DFT results

Crystal & Symmetry & Case & Method & Surface energy per unit area [J/m2] \\
\hline
Ag2ZnMnO4(001) surface & P2/c & - & r2SCAN+U & 0.86 \\
AgTa2Te4 & Pm & (10-2) surface & r2SCAN+rVV10 & 0.52 \\